Calculated properties

Calculations on TiHf2O6 [P4_2/mnm] (species: O2) with r²SCAN yield a decomposition energy per O2 released of 8.24 eV per molecule and a first-step weight loss due to O2 release of 1.4 %.
Calculations on GaO [Imm2] with r²SCAN yield a r2SCAN high-frequency relative permittivity of 4.10.